First-principles data

With HSE06 hybrid DFT, we obtain for Zn2Ge2P2SbAs in P1 an average distance between Sb and its 4 nearest neighbours of 2.606 Å.
With HSE06 hybrid DFT, we obtain for monoclinic ZnGePSb in Cc, No. 9 an average distance between Sb and its 4 nearest neighbours of 2.638 Å.